Calculated properties

ordered Sn0.25Ge0.75Se [No. 8] | DFT-LDA (remark: doubtful) | electron band mass 0.41 m0
rhombohedral Bi2Te3 [No. 166], at 4.5 GPa | HSE06+D3(BJ) | computed band-gap energy 0.6 eV [experiment: Bi2Te3 (trigonal, R-3m) at ambient pressure: band gap 0.13 eV]
PdSe2Br6 [No. 2], at 1 GPa | GW (G0W0@r2SCAN) | computed direct band gap 2.294 eV
Cs2K2Mg4SbAs3 [No. 107], (001) plane strained biaxially by -1.5% | PET-OMAD-S (machine-learned potential) | lowest optical-branch frequency at the BZ center (negative for an imaginary mode) 53.27 cm⁻¹
NaRhSe2 [No. 166], using the NaRhS2 cell parameters | DFT (PBEsol) (remark: without LO-TO splitting) | highest optical phonon frequency at Γ 282 cm⁻¹
SrClI [No. 129] | AM05 | V/N 32 Å³/atom
LiZn2ScSe4 [No. 121] | DFT (PBEsol) | lowest optical-branch frequency at the BZ center (negative for an imaginary mode) 62.77 cm⁻¹ | direction-averaged optical dielectric constant 6.429 | direction-averaged n(0) 2.535 | double refraction (ne − no) 0.075
AgInSe2 [No. 156] | PET-OMat-S (machine-learned potential) | ΔEf -0.4 eV atom⁻¹ [experiment: AgInSe2 (I-42d): formation enthalpy -241.8 kJ/mol, or -0.6265 eV/atom]
In3B4P4As3 [No. 160] | r2SCAN meta-GGA | calculated density 4.851 g/cc | average nearest-neighbor distance 2.179 Å | lattice parameter along the a axis 3.427 Å | lattice parameter c 74.33 Å | average distance from the B site to its 4 nearest neighbors 2.065 Å
Ba2RuTlO6 [No. 225] | r2SCAN meta-GGA (remark: not the ground state) | net magnetization 0.3 Bohr magnetons per atom
half-Heusler TiCoAs [No. 216], at 12 GPa | r2SCAN meta-GGA | lattice parameter along the a axis 5.459 Å | calculated density 7.420 g/cc | average nearest-neighbor distance 2.364 Å | shortest Co–neighbor distance in the first coordination shell 2.364 Å | distance from Co to its farthest first-shell neighbor 2.364 Å | relative volume change -5.750 %
BeMg2O3 [No. 44] | HSE06 hybrid DFT (remark: doubtful) | harmonic mean of the directional hole effective masses 1.123 m0